Calculated properties

Q: What does MACE-MPA-0 (machine-learned potential) give for orthorhombic Nb₆Zr₂VCr₃ in No. 65?
A: The polycrystalline transverse sound velocity is 1.478 km s⁻¹ and the Debye characteristic temperature from elastic data is 195.1 K.

Q: What does r2SCAN meta-GGA give for monoclinic MnRu₇Si₄ in No. 8 (pair arrangement: intermediate)?
A: The electronic DOS in a window of about ±0.4 eV centered on the Fermi energy is 0.667 states/eV per atom, the spin polarization ratio near the Fermi energy is 1.72 %, the total spin moment per cell is 5.824 μ_B and the largest atomic spin magnetic moment is 3.271 μ_B.

Q: What does r2SCAN meta-GGA give for the (100) facet of tetragonal Hf₂Zn₂Ga in No. 127 (film thickness 6.4 Å)?
A: The average nearest-neighbor distance is 2.601 angstrom, the z_max − z_min of the slab's atomic positions is 5.320 angstrom and the smallest interatomic separation is 2.485 angstrom.

Task: estimate the GAM result for the (10-10) facet of rhombohedral Sc₂Pd₄ZnIn in No. 166 (film thickness 6.5 Å).
Answer: theoretical Eg 0.00 eV